DFT results

compound, symmetry, system, measured, theory, result
TiNbSi4(110) slab, F222, 8.3 Å film, -, r²SCAN, work function Φ 4.1 eV
BiTiO3, P4mm, -, -, GGA-PBE, density of states N(E) averaged over approximately EF ± 0.4 eV 0.507 states/eV per atom
ordered Cs0.5K0.5Br(11-20) slab, R-3m, 9.9 Å film, -, GGA-PBE, ionisation energy 5.5 eV
Zn2SeTe, R3m, -, "ZnSe0.5Te0.5 (alloy, F-43m): band gap = 2.12 eV", HSE06@PBE, calculated largest eigenvalue gap in the neighborhood of the Fermi level 1.377 eV; calculated HOMO-LUMO energy gap ΔEHL 1.377 eV
titania(B), -, "(110) facet, 3.6 Å film", "bulk TiO2 (anatase, I41/amd): smallest direct gap = 3.5 eV", HSEsol, calculated direct band gap 4.749 eV
VNb2TaO8, Cmm2, "v_Nb[0] defect (site 2 of 2), 24-atom cell", -, WC, density of states N(E) averaged over approximately EF ± 0.4 eV 0.280 states/eV per atom; spin polarization ratio near the Fermi energy 55.91 %; total magnetization of the cell 2.998 Bohr magnetons; max. atomic spin moment ms 1.073 Bohr magnetons
tungsten semicarbide (W2C), Pbcn, "(001) facet, 7.8 Å film", -, PET-OMat-S (machine-learned potential), γ_surf 3.0 J m⁻²
Al2O3, Pbcn, "(100) surface, 14.2 Å film", Al2O3 (phase not stated): mean surface energy = 0.905 J/m² (polycrystal), GGA-PBE, γ_surf 1.3 J m⁻²
SnGeSb4Te8, P2/m, "atomically thin sheet, 1 layer", -, HSE06@PBE, calculated band gap 0.9 eV
HfSn2GeO8, Imm2, -, -, GGA-PBE, Hill shear modulus 92.33 GPa; Young's modulus (Voigt–Reuss–Hill average) 237.7 GPa; Poisson's ratio (Voigt–Reuss–Hill average) 0.287
Ca2Pt3O8, R-3m, -, -, HSE06@PBE, calculated largest eigenvalue gap in the neighborhood of the Fermi level 2.868 eV; calculated HOMO-LUMO energy gap ΔEHL 2.868 eV
ordered TaGe0.5Si1.5, C2, -, -, GGA-PBE, density of states N(E) averaged over approximately EF ± 0.4 eV 0.314 states/eV per atom